initially bare Cu(110), then modified (added N: 16.7 per nm²), recoil ejection of N from the surface, kick along the outward normal to the N atom, which has 4 N-Cu bonds to the surface and lies 0.05 Å below the highest atom, 0.72 nm² cell at 0 K, one trajectory after a recoil of 6.146 eV
functional: r²SCAN molecular dynamics
mag. moment on the N (atomic spheres, 6.02 fs): 0.36 μB
mag. moment on the N (atomic spheres, 12.94 fs): 0.71 μB
mag. moment on the N (atomic spheres, 20.2 fs): 1.12 μB
mag. moment on the N (atomic spheres, 32.44 fs): 1.62 μB
mag. moment on the N (atomic spheres, 48.85 fs): 1.79 μB
mag. moment on the N (atomic spheres, 71.31 fs): 1.86 μB